crystal; system; theory; remark; result
4H-SiC(0001) surface with each topmost Si atom capped by one OH; etch step (*C)3Si(OH) + H2O(g) → (*C)2Si(OH)2 + *CH (H2O breaking the Si-C back bond), A_cell = 0.98 nm²; r2SCAN+rVV10; "on the hexagonally stacked one of this polytype's two terraces; the saddle covers only a later part of the step; charges from the smooth valence density"; overall Bader (AIM) charge on the atoms of gas-phase origin at the TS geometry -0.19 e
Si(100)-(2×1), with one NH2 and one H on each dimer, and every NH2 on the same side of the row; "O atom (in ClMoO2; bonded to Mo; one of 2 alike) of the adsorbed product of the step N-H* + MoO2Cl2 → N-MoO2Cl* + HCl, coverage 0.85 per nm²"; r2SCAN+rVV10; the product may have lower forms; "d(O–Mo) 1.70 Å; height h above the top non-H atom of the adsorbate-free slab 0.0 Å"